Simulation summary

Q: What does r2SCAN give for a Tm₅IrSb₂(100) slab [Pbam]?
A: The adsorption energy of whole H2O in r2SCAN is -0.99 eV.

Task: estimate the r2SCAN result for a Zr₄Fe₄Ge₇(100) slab [I4/mmm].
Answer: adsorption energy of whole H2O in r2SCAN -1.10 eV

Task: estimate the r2SCAN result for the (110) surface of Nb5Sb4 [I4/m].
Answer: adsorption energy of whole H2O in r2SCAN -0.72 eV

Q: What does r2SCAN give for the (110) surface of Y5AsTe4 [I4/mmm]?
A: The adsorption energy of whole H2O in r2SCAN is -0.84 eV.

Q: What does r2SCAN give for the (100) surface of Pt3Bi4Te2 [P21]?
A: The adsorption energy of whole H2O in r2SCAN is -0.23 eV.

Task: estimate the r2SCAN result for a NbMnB₃(150) slab [Cmcm].
Answer: adsorption energy of whole H2O in r2SCAN -0.74 eV

Q: What does r2SCAN give for a pyrite-type RhTe₂(100) slab?
A: The adsorption energy of whole H2O in r2SCAN is -0.22 eV.

Task: estimate the r2SCAN result for the (103) surface of ScNi2Si2 [I4/mmm].
Answer: adsorption energy of whole H2O in r2SCAN -0.79 eV

Task: estimate the r2SCAN result for a CsCl-type RhIn(210) slab.
Answer: adsorption energy of whole H2O in r2SCAN -0.46 eV